First-principles data

C8H18N2Se4 [No. 12] | r2SCAN+rVV10 | electron effective mass m*: 1.44 m_0
WPt2S4Se2 [No. 156] | rev-vdW-DF2 | average volume per atom: 19.6 A^3/atom
Sr3MnN3 [No. 176], collinear AFM, moments changing sign from one (0001) plane to the next | mBEEF | calculated bandgap energy: 0.00 eV
Y2InGaAl3N7 [Cm] | r2SCAN meta-GGA | average volume per atom: 13.2 A^3/atom